[DFT-r2SCAN] H at an interstitial site in amorphous In-Ga-Zn oxide (In:Ga:Zn = 2:1:2 at. ratio), defect charge state -1, H forming bonds of 1.70 Å with Zn and of 1.81 and 2.44 Å with In, minimum H–O separation 2.39 Å (remark: a learned potential made the glass; this method's wavenumbers just missed their lab check): frequency of the highest harmonic H mode = 1686 cm⁻¹, Bader charge on H = -0.44 e
[DFT-r2SCAN] oxygen vacancy containing a single hydrogen atom, amorphous InGaZnO4, 3 K/ps cooling, In–H–In bridge in charge state +1, bonds of 1.95 and 2.02 Å, min. H···O separation 2.57 Å (remark: a learned potential made the glass; this method's wavenumbers just missed their lab check): frequency of the highest harmonic H mode = 1343 cm⁻¹, Bader charge on H = -0.50 e
[DFT-r2SCAN] an O vacancy holding one H in amorphous In-Ga-Zn oxide (In:Ga:Zn = 3:2:1), charge +1, with H bonded to Ga at 1.68 Å, Ga at 1.79 Å, and 2.64 Å from the nearest O (remark: a learned potential made the glass; this method's wavenumbers just missed their lab check): frequency of the highest harmonic H mode = 1554 cm⁻¹, Bader charge on H = -0.51 e
[DFT-r2SCAN] substitutional hydrogen on an oxygen site, H_O, in amorphous indium gallium zinc oxide (In:Ga:Zn = 3:1:2), one H–Zn bond (1.67 Å) and one H–In bond (1.81 Å), first O neighbour of H at 2.48 Å, defect in the -1 charge state (remark: a learned potential made the glass; this method's wavenumbers just missed their lab check): frequency of the highest harmonic H mode = 1778 cm⁻¹, Bader charge on H = -0.46 e
[DFT-r2SCAN] H at an interstitial site in amorphous In-Ga-Zn oxide (In:Ga:Zn = 1:3:6 at. ratio), Zn–H–Zn bridge in charge state -1, bonds of 1.75 and 1.78 Å, min. H···O separation 2.60 Å (remark: a learned potential made the glass; this method's wavenumbers just missed their lab check): frequency of the highest harmonic H mode = 1393 cm⁻¹, Bader charge on H = -0.48 e
[DFT-r2SCAN] interstitial H in amorphous Ga-Zn oxide (Ga:Zn = 1:2), charge -1, with H bonded to Zn at 1.60 Å, Zn at 1.76 Å, and 2.60 Å from the nearest O (remark: a learned potential made the glass; this method's wavenumbers just missed their lab check): frequency of the highest harmonic H mode = 1616 cm⁻¹, Bader charge on H = -0.39 e
[DFT-r2SCAN] interstitial H in amorphous In-Ga-Zn oxide (In:Ga:Zn = 2:1:1), charge -1, with H bonded to In at 1.80 Å, and 2.62 Å from the nearest O (remark: a learned potential made the glass; this method's wavenumbers just missed their lab check): frequency of the highest harmonic H mode = 1502 cm⁻¹, Bader charge on H = -0.44 e
[DFT-r2SCAN] single H trapped at an O vacancy in amorphous In–Zn–O with an In:Zn cation ratio of 1:5, Zn–H–Zn bridge in charge state -1, bonds of 1.57 and 1.70 Å, min. H···O separation 2.44 Å (remark: a learned potential made the glass; this method's wavenumbers just missed their lab check): frequency of the highest harmonic H mode = 1780 cm⁻¹, Bader charge on H = -0.41 e